Compound, Symmetry, Case, Theory, Computed band gap [eV]
SiGeO4, Cmmm, +3% uniaxial strain along [001], LDA, 2.32
ordered Ba0.5Sr0.5ZrO3, "Pmm2, no. 25", (001) in-plane biaxial strain of +1.5%, r2SCAN, 3.68
cubic rubidium trifluorocadmate, -, -, r2SCAN, 3.91
PdPtIr2Si4, "Pm, no. 6", (001) in-plane biaxial strain of -3.6%, PBE, 0.00
aurous sulfate (Au2SO4), "Fddd, no. 70", -, HSE06, 2.26
Fe2Mn, "Fmmm, no. 69", (001) in-plane biaxial strain of -1.5%, PBEsol, 0.00
Al2GaB3N6, "Amm2, no. 38", at 2 GPa, PBE+D3(BJ), 1.69
ordered Ge0.25Si0.75O2, "Pmmm, no. 47", -0.5% uniaxial deformation along [001], RPBE, 4.03
VHfS4, "P-6m2, no. 187", spin-unpolarized, PBEsol, 0.00
ordered GaP0.5As0.25Sb0.25, "Cm, no. 8", -, GW (G0W0 from PBE), 0.79
LuYO3, "P3m1, no. 156", (0001) in-plane biaxial strain of +3.6%, PBEsol, 3.96
GeC4Si3, P3m1, at 20 GPa, revPBE, 1.13